Hf replacing Cd (Hf<sub>Cd</sub>) in cadmium telluride was studied in HSE06, where its emission FWHM at room temperature for hole capture in charge state +1 equals 0.29 eV.

Within HSE06, Rh on Cd's site in wurtzite CdSe [P63mc] is found to have an emission FWHM at room temperature for electron capture in charge state +1 of 0.30 eV.

K on Ca's site in CaF2 [Fm-3m] was studied in HSE06 (remark: not checked against measurements), where its emission FWHM at room temperature for electron capture in charge state 0 equals 1.09 eV.

Fe on Zn's site in MgZn7Se8 [F-43m] (an ordered alloy, on the 24g site with 4 Se neighbours at a mean 2.46 Å) was studied in DD-RSH-CAM (remark: this method missed its lab check on levels), where its emission FWHM at room temperature for electron capture in charge state +1 equals 0.31 eV.

Within DD-RSH-CAM, Gd replacing Ba (Gd<sub>Ba</sub>) in tetragonal perovskite barium titanate (remark: the perfect host is probably unstable at 0 K; this method missed its lab check on levels) is found to have an emission FWHM at room temperature for hole capture in charge state 0 of 0.74 eV.

Vanadium replacing Li in ferroelectric lithium tantalate was studied in HSE06 (remark: this method missed its lab check on levels), where its emission FWHM at room temperature for electron capture in charge state +3 equals 0.77 eV.

A Ti interstitial (Ti<sub>i</sub>) in monoclinic zirconia was studied in DD-RSH-CAM (remark: a lower state may be missing; this method missed its lab check on levels), where its emission FWHM at room temperature for electron capture in charge state +4 equals 0.75 eV.

Within HSE06, a K interstitial (K<sub>i</sub>) in cubic dysprosium oxide (remark: a lower state may be missing; the carriers may be the host's own; this method missed its lab check on levels) is found to have an emission FWHM at room temperature for hole capture in charge state 0 of 0.64 eV.

Within HSE06, vanadium replacing Ga in Ga<sub>3</sub>AlP<sub>4</sub> [P-43m] (ordered alloy) (remark: this method missed its lab check on levels) is found to have an emission FWHM at room temperature for hole capture in charge state -1 of 0.25 eV.

Within DD-RSH-CAM, Gd replacing Ga (Gd<sub>Ga</sub>) in GaAl<sub>7</sub>N<sub>8</sub> [Cm] (ordered alloy) is found to have an emission FWHM at room temperature for electron capture in charge state +1 of 0.61 eV.

Within HSE06, interstitial Ta in luzonite Ga3AlAs4 [P-43m] (an ordered alloy) (remark: a lower state may be missing; this method missed its lab check on levels) is found to have an emission FWHM at room temperature for hole capture in charge state +1 of 0.22 eV.

Within DD-RSH-CAM, interstitial Ru in rutile GeO2 [P42/mnm] (remark: a lower state may be missing; this method missed its lab check on levels) is found to have an emission FWHM at room temperature for hole capture in charge state +2 of 0.74 eV.

Within HSE06, Ir replacing Al (Ir<sub>Al</sub>) in YAG (YAG) (at the 16a Wyckoff position with 6 O nearest neighbours, average distance 1.92 Å) is found to have an emission FWHM at room temperature for electron capture in charge state +1 of 0.68 eV.

A N interstitial (N<sub>i</sub>) in zircon (ZrSiO<sub>4</sub>) was studied in DD-RSH-CAM (remark: a lower state may be missing; this method missed its lab check on levels), where its emission FWHM at room temperature for hole capture in charge state -1 equals 0.92 eV.

Li replacing Mo (Li<sub>Mo</sub>) in 2H-molybdenum ditelluride was studied in DD-RSH-CAM, where its emission FWHM at room temperature for electron capture in charge state 0 equals 0.18 eV.

Within DD-RSH-CAM, Cd replacing Nb (Cd<sub>Nb</sub>) in trigonal lithium niobate (remark: a charge may not be stable) is found to have an emission FWHM at room temperature for electron capture in charge state -2 of 0.84 eV.

Within DD-RSH-CAM, Pt replacing Al (Pt<sub>Al</sub>) in GaAl<sub>3</sub>P<sub>4</sub> [P-43m] (ordered alloy) is found to have an emission FWHM at room temperature for hole capture in charge state -1 of 0.27 eV.

Ir replacing Pb (Ir<sub>Pb</sub>) in tetragonal lead titanate was studied in DD-RSH-CAM, where its emission FWHM at room temperature for electron capture in charge state 0 equals 0.65 eV.

Zr on Al's site in Al2SbAs [P-4m2] (an ordered alloy) was studied in DD-RSH-CAM (remark: this method missed its lab check on levels), where its emission FWHM at room temperature for hole capture in charge state 0 equals 0.21 eV.

Bi on Zn's site in ZnTe [F-43m] was studied in DD-RSH-CAM, where its emission FWHM at room temperature for hole capture in charge state 0 equals 0.34 eV.

Within HSE06, an Au interstitial (Au<sub>i</sub>) in rhombohedral perovskite lanthanum aluminate (remark: a lower state may be missing; a charge may not be stable; this method missed its lab check on levels) is found to have an emission FWHM at room temperature for electron capture in charge state +2 of 0.81 eV.

Au replacing Sc (Au<sub>Sc</sub>) in ScAl<sub>7</sub>N<sub>8</sub> [Cm] (ordered alloy) was studied in HSE06, where its emission FWHM at room temperature for hole capture in charge state -2 equals 0.50 eV.

Within HSE06, Pb replacing Zn (Pb<sub>Zn</sub>) in MgZnO<sub>2</sub> [Pmc2<sub>1</sub>] (ordered alloy) is found to have an emission FWHM at room temperature for hole capture in charge state 0 of 0.58 eV.

Ru on Zn's site in MgZn3Se4 [P-43m] (an ordered alloy) was studied in DD-RSH-CAM, where its emission FWHM at room temperature for electron capture in charge state +1 equals 0.29 eV.